Computed values

We ran MACE-MPA-0 (machine-learned potential) on Pt substituting for Si in stannite Cu2HgSiTe4 (space group I-42m) (1 in 5) and found that its substitutional energy is 0.35 eV.